Simulation summary

a regular Si-Si bond with added F near the interface of SiO2 on Si(001) (model 2), 1.9 Å into the Si from interface 1
functional: TASK
remark: one site in one model; the passivant doesn't stay bonded at the defect; the defect moves or rebonds away from this site; its rebonding leaves an atom further out short of a bond; the same calculation in HSE06 missed its lab check
thermodynamic charge-state transition energy (+1/-1) from the top of the silicon valence band: 0.66 eV

near-interfacial V_Si center in a HfO2-on-Si(001) stack, 1.7 Å into the Si from interface 1, the upper (001) face of Si against HfO2, at a site bonded to 4 Si
functional: HSE06
remark: one site in one model; one charge is only metastable; the defect moves or rebonds away from this site; includes a wider rearrangement of the stack; the carrier is trapped on other atoms nearby; not converged with the cell's size; this method missed its lab check
thermodynamic charge-state transition energy (0/-2) from the top of the silicon valence band: 1.44 eV
CTL (0/-2) depth below the Si CBM: -0.32 eV
(0/-2) charge transition level above the a-HfO2 VBM: 3.63 eV
CTL (0/-2) depth below the a-HfO2 CBM: 1.92 eV